(1,5-cyclooctadiene)dimethylplatinum adsorbed on bare Cu(111) (1.14 intact molecules per nm²) was studied in r2SCAN+rVV10 (remark: this method missed its lab check), where its adsorption energy (negative if bound) equals -1.12 eV.
AlMe3 adsorbed on α-quartz SiO2(0001) with 9.7 F per nm² (0.70 intact molecules per nm²) was studied in ωB97M-V//r2SCAN+rVV10 (remark: not checked against measurements; counts from the monomer, though the vapour can be largely dimers; at best metastable, as a reacted form is lower in r2SCAN+rVV10), where its adsorption energy (negative if bound) equals -0.45 eV.
Within RPBE-D3//r2SCAN+rVV10, EtI adsorbed on β-Si3N4(0001) with 6.0 F and 6.0 NH per nm² (0.67 intact molecules per nm²) (remark: not checked against measurements) is found to have an adsorption energy (negative if bound) of -0.43 eV.
Within rev-vdW-DF2, NbCp(CO)4 adsorbed on Si-terminated NbSi2(10-12) (remark: this method missed its lab check; some starts fell apart, so it may be short-lived) is found to have an adsorption energy (negative if bound) of -1.59 eV and a formation energy (against Nb(s), CH4(g), H2O(g) and H2(g)) of 11.34 eV.
TaF5 adsorbed on the hydroxylated monoclinic ZrO2 (-111) surface (4.5 bridging OH/nm²) (0.75 intact molecules per nm²) was studied in HSE06-D3//r2SCAN+rVV10 (remark: not checked against measurements; counts from the monomer, though the vapour can be largely dimers; a bond of the surface opens), where its adsorption energy (negative if bound) equals -3.86 eV.
RhCl(CO)2 adsorbed on the Al/Rh termination of RhAl(110) was studied in optB88-vdW//rev-vdW-DF2 (remark: the same calculation in rev-vdW-DF2 missed its lab check; some starts fell apart, so it may be short-lived), where its adsorption energy (negative if bound) equals -3.29 eV and its formation energy (against Rh(s), CH4(g), H2O(g), HCl(g) and H2(g)) equals 1.50 eV.
TiBr4 adsorbed on bare Ge(100), with buckled dimers (p(2×2)) (coverage 0.78 per nm², intact) was studied in r2SCAN+rVV10 (remark: this method missed its lab check), where its adsorption energy (negative if bound) equals -1.45 eV.
Hacac adsorbed on Ru/Si-terminated CsCl-type RuSi(110) (Hacac: acetylacetone (enol)) was studied in r2SCAN+rVV10//rev-vdW-DF2 (remark: the same calculation in rev-vdW-DF2 missed its lab check), where its adsorption energy (negative if bound) equals -0.94 eV and its formation energy (against CH4(g), H2O(g) and H2(g)) equals 5.08 eV.
Within HSE06-D3//r2SCAN+rVV10, N2O on Si(100)-(2×1) with each dimer atom capped by a single H (0.85 intact molecules per nm²) (remark: not checked against measurements; at best metastable, as a reacted form is lower in r2SCAN+rVV10) is found to have an adsorption energy (negative if bound) of -0.18 eV.
Within HSE06-D3//r2SCAN+rVV10, BCl3 adsorbed on bare In0.5Ga0.5As(110) (coverage 0.69 per nm², intact) (remark: the same calculation in r2SCAN+rVV10 missed its lab check; the alloy is an ordered stand-in) is found to have an adsorption energy (negative if bound) of -1.42 eV.
Mo((CH3)3CN)2(N(CH3)2)2 adsorbed on Mo(110) precovered with 3.4 C2H5 per nm² (1.75 nm² cell) was studied in optB88-vdW//rev-vdW-DF2 (remark: the same calculation in rev-vdW-DF2 missed its lab check on clean surfaces; the layer rearranges into a higher form than its reference, and a lower one may exist), where its adsorption energy (negative if bound) equals -2.59 eV and its change in adsorption energy from the clean surface (positive if weaker) equals 2.10 eV.
Within r2SCAN+rVV10, WCl5 on H-covered Ru(0001) (θ_H = 1 ML, fcc hollows) (0.99 intact molecules per nm²) (remark: not checked against measurements) is found to have an adsorption energy (negative if bound) of -0.61 eV.
adsorbed SiF3N(CH3)2 on Si-terminated CoSi2(111) was studied in r2SCAN+rVV10//rev-vdW-DF2 (remark: the same calculation in rev-vdW-DF2 missed its lab check), where its adsorption energy (negative if bound) equals -0.62 eV and its formation energy (against CH4(g), NH3(g), SiH4(g), HF(g) and H2(g)) equals -3.27 eV.
Within ωB97M-V//r2SCAN+rVV10, AlMe2Cl adsorbed on bare rutile TiO2(110) (0.87 intact molecules per nm²) (remark: not checked against measurements; depends on the slab's thickness; counts from the monomer, though the vapour can be largely dimers) is found to have an adsorption energy (negative if bound) of -2.12 eV.
BF3 on (2×1) Si0.5Ge0.5(100) with the dimer dangling bonds saturated by chlorine, one Cl per dimer atom (0.82 intact molecules per nm²) was studied in rev-vdW-DF2//r2SCAN+rVV10 (remark: not checked against measurements; one random arrangement of the alloy), where its adsorption energy (negative if bound) equals -0.15 eV.
InCp adsorbed on bare bixbyite In2O3(111) (0.56 intact molecules per nm²) was studied in r2SCAN+rVV10 (remark: not checked against measurements; partly dissociated, with a bond stretched by over 18%; electrons probably enter the slab's conduction band, so it's sensitive to the cell and method; a lower structure may have been missed), where its adsorption energy (negative if bound) equals -1.29 eV.
Within rev-vdW-DF2, adsorbed CH3OH on silicon-terminated MoSi2(10-11) (hexagonal polymorph) (remark: this method missed its lab check) is found to have an adsorption energy (negative if bound) of -0.63 eV and a formation energy (against CH4(g), H2O(g) and H2(g)) of 0.54 eV.
Within RPBE-D3//r2SCAN+rVV10, C2H4 on an amorphous InGaZnO4 film surface with [OH] = 6.9 nm⁻² (0.86 intact molecules per nm²) (remark: not checked against measurements; one small patch, and a learned potential made the glass; the surface is metastable, as it has a lower form; a bond of the surface opens) is found to have an adsorption energy (negative if bound) of -0.63 eV.
Within ωB97M-V//r2SCAN+rVV10, SiH2I2 adsorbed on hydroxylated hexagonal La2O3(0001) with 10.0 OH per nm² (0.83 intact molecules per nm²) (remark: not checked against measurements; partly dissociated, with a bond stretched by over 18%; distant slab atoms move, so it may depend on the cell's size; one of several forms of this termination; the surface is metastable, as it has a lower form; at best metastable, as a reacted form is lower in r2SCAN+rVV10; a bond of the surface opens) is found to have an adsorption energy (negative if bound) of -1.35 eV.
Within r2SCAN+rVV10, HF adsorbed on θ-TaN(0001) whose next N layer is fully replaced by NH (1.12 intact molecules per nm²) (remark: not checked against measurements; an idealized termination) is found to have an adsorption energy (negative if bound) of -0.48 eV.
Hf(NMe2)4 adsorbed on fluorinated β-Ga2O3(010), with 2.9 terminal F and 8.7 bridging F per nm² (0.73 intact molecules per nm²) was studied in ωB97M-V//r2SCAN+rVV10 (remark: not checked against measurements; the surface is metastable, as it has a lower form; a bond of the surface opens), where its adsorption energy (negative if bound) equals -4.07 eV.
Within RPBE-D3//r2SCAN+rVV10, BuOH adsorbed on amorphous Al2O3 with 7.2 OH per nm² (0.90 intact molecules per nm²) (remark: not checked against measurements; one small patch, and a learned potential made the glass; the surface is metastable, as it has a lower form) is found to have an adsorption energy (negative if bound) of -1.18 eV.
adsorbed MoOCl4 on Si-terminated Mo3Si(110) was studied in rev-vdW-DF2 (remark: this method missed its lab check), where its adsorption energy (negative if bound) equals -3.48 eV and its formation energy (against Mo(s), HCl(g), H2O(g) and H2(g)) equals -4.28 eV.
Within RPBE-D3//r2SCAN+rVV10, an amorphous Si2N2O surface (NH2: 1.7 nm⁻², OH: 3.4 nm⁻², NH: 3.4 nm⁻²) with adsorbed HCl (0.85 intact molecules per nm²) (remark: not checked against measurements; one small patch, and a learned potential made the glass; the surface is metastable, as it has a lower form; at best metastable, as a reacted form is lower in r2SCAN+rVV10) is found to have an adsorption energy (negative if bound) of -0.50 eV.